In at the (11-24)[1-100] symmetric tilt grain boundary of hcp Ru, one solute atom per 0.65 nm²
functional: r²SCAN
remark: this method missed its lab check
segregation energy from a substitutional site in bulk Ru (negative if bound) (most stable site): -1.31 eV